Simulation summary

* clean GaSb(110), surface Sb atom (bonded to 3 Ga; level with the surface's top heavy atom; one of 6 alike): HSE06 ΔSCF on r²SCAN+rVV10 geometries (remark: its calibration, in a metal, may not carry over; less sure, as electrons probably drifted into a level that the hole pulls down) Sb 3d5/2 binding energy (referenced to the vacuum level, calibrated to one measured line) 532.16 eV